First-principles data

| Crystal | Symmetry | Functional | Remark | Result |
|---|---|---|---|---|
| Ta2FePtSn2 | I-42d | r²SCAN+SOC | The undoped crystal's own electrons and holes change the coefficient by 10 μV/K or more up to 10¹⁹ per cm³ at 900 K, and the second set's often at heavier doping and lower temperature too. Those values hang on the gap, and on giving electrons and holes the same relaxation time. HSE06 gives these bands a gap of 1.33 eV | undoped carriers of each sign (600 K) 2.3e+16 per cm³; undoped carriers of each sign (900 K) 1e+18 per cm³ |
| Cd$_{2}$SeS | P-4m2 | HSE06+SOC | - | undoped carriers of each sign (900 K) 7.6e+14 per cm³ |
| FeTi | Pm-3m | HSE06+SOC | - | undoped carriers of each sign (300 K) 1.6e+21 per cm³; undoped carriers of each sign (600 K) 1.6e+21 per cm³; undoped carriers of each sign (900 K) 1.7e+21 per cm³ |
| Pd$_{2}$Ni$_{2}$Ti$_{2}$ZrAs$_{4}$ | Pm | HSE06+SOC | - | undoped carriers of each sign (300 K) 1.7e+20 per cm³; undoped carriers of each sign (600 K) 2.4e+20 per cm³; undoped carriers of each sign (900 K) 3.8e+20 per cm³ |
| Ga$_{2}$Hf | I4$_{1}$/amd | HSE06+SOC | - | undoped carriers of each sign (300 K) 3.4e+21 per cm³; undoped carriers of each sign (600 K) 3.4e+21 per cm³; undoped carriers of each sign (900 K) 3.4e+21 per cm³ |
| In$_{2}$CaBa$_{2}$O$_{6}$ | I4/mmm | r²SCAN+SOC | - | undoped carriers of each sign (900 K) 5.5e+15 per cm³ |
| silver indium telluride | P-4m2 | r²SCAN+SOC | The undoped crystal's own electrons and holes change the coefficient by 10 μV/K or more up to 10¹⁸ per cm³ at 300 K, up to 10¹⁹ at 600 K and up to 10²⁰ at 900 K, and the second set's often at heavier doping and lower temperature too. Those values, of which some even have their sign reversed, hang on the gap, and on giving electrons and holes the same relaxation time. r2SCAN usually makes a gap too narrow. HSE06 gives these bands a gap of 0.45 eV | undoped carriers of each sign (300 K) 1.2e+17 per cm³; undoped carriers of each sign (600 K) 1.4e+18 per cm³; undoped carriers of each sign (900 K) 6e+18 per cm³ |
| beryllium diphosphide | C2/c | HSE06+SOC | - | undoped carriers of each sign (900 K) 9.1e+15 per cm³ |
| Cu2CdGeSeS3 | Cm | r²SCAN+SOC | The undoped crystal's own electrons and holes change the coefficient by 10 μV/K or more up to 10¹⁸ per cm³ at 600 K and up to 10¹⁹ at 900 K, and the second set's often at heavier doping and lower temperature too. Those values, of which some even have their sign reversed, hang on the gap, and on giving electrons and holes the same relaxation time. r2SCAN usually makes a gap too narrow. HSE06 gives these bands a gap of 1.40 eV | undoped carriers of each sign (600 K) 8e+16 per cm³; undoped carriers of each sign (900 K) 1.2e+18 per cm³ |
| Bi$_{4}$Ba$_{8}$O$_{17}$ | P1 | r²SCAN+SOC | The undoped crystal's own electrons and holes change the coefficient by 10 μV/K or more up to 10¹⁸ per cm³ at 900 K, and the second set's often at heavier doping and lower temperature too. Those values hang on the gap, and on giving electrons and holes the same relaxation time. r2SCAN usually makes a gap too narrow. HSE06 gives these bands a gap of 1.60 eV | undoped carriers of each sign (600 K) 1.7e+15 per cm³; undoped carriers of each sign (900 K) 1.1e+17 per cm³ |
| LaAsP4 | P21/m | r²SCAN+SOC | The undoped crystal's own electrons and holes change the coefficient by 10 μV/K or more up to 10¹⁸ per cm³ at 300 K, up to 10¹⁹ at 600 K and up to 10²⁰ at 900 K, and the second set's often at heavier doping and lower temperature too. Those values, of which some even have their sign reversed, hang on the gap, and on giving electrons and holes the same relaxation time. r2SCAN usually makes a gap too narrow. HSE06 gives these bands a gap of 0.63 eV | undoped carriers of each sign (300 K) 1.2e+17 per cm³; undoped carriers of each sign (600 K) 5.2e+18 per cm³; undoped carriers of each sign (900 K) 2.4e+19 per cm³ |
| PbSe | P63mc | r²SCAN+SOC | The undoped crystal's own electrons and holes change the coefficient by 10 μV/K or more up to 10¹⁸ per cm³ at 300 K, up to 10¹⁹ at 600 K and up to 10²⁰ at 900 K, and the second set's often at heavier doping and lower temperature too. Those values, of which some even have their sign reversed, hang on the gap, and on giving electrons and holes the same relaxation time. r2SCAN usually makes a gap too narrow. HSE06 gives these bands a gap of 0.11 eV | undoped carriers of each sign (300 K) 1.6e+18 per cm³; undoped carriers of each sign (600 K) 1.1e+19 per cm³; undoped carriers of each sign (900 K) 3e+19 per cm³ |